Simulation summary

We ran r2SCAN on NRuTa$_3$ (space group Cmcm, orthorhombic) and found that its Fermi-level density of states is 0.57 per eV per atom. We ran r2SCAN on Pt$_3$Sc$_5$ (space group P6$_3$/mcm, hexagonal) and found that its Fermi-level density of states is 0.91 per eV per atom. We ran r2SCAN on Al$_4$Au$_3$Ca$_2$Ge (space group P$\bar{4}$m2, tetragonal) and found that its Fermi-level density of states is 0.41 per eV per atom. We ran r2SCAN on As$_2$LaTi (space group R$\bar{3}$m, rhombohedral) and found that its Fermi-level density of states is 0.46 per eV per atom. When MnPt$_2$Sc (space group I4/mmm, tetragonal) is calculated with r2SCAN, the Fermi-level density of states is 0.32 per eV per atom. We ran r2SCAN on Ag$_2$La$_8$Rh (space group C2/m, monoclinic) and found that its Fermi-level density of states is 0.97 per eV per atom. When BaSn$_2$Zn$_2$ (space group I4/mmm, tetragonal) is calculated with r2SCAN, the Fermi-level density of states is 0.28 per eV per atom. When FeRh$_5$Sc$_6$ (space group Immm, orthorhombic) is calculated with r2SCAN, the Fermi-level density of states is 0.26 per eV per atom.